Computed values

crystal; symmetry; system; method; result
Zr3HfN4; Pm-3m; substitutional C on the N site (next to 6 Zr), 1 out of 16; PBEsol; "lattice constant a 4.546 Å; mean distance from the doped site to its 6 nearest neighbours 2.263 Å; change in volume per atom 0.497 %"
ScBaGeSi; Amm2; -; MACE-MPA-0 (machine-learned potential); lowest optical phonon at the zone centre (negative if imaginary) 96.92 cm⁻¹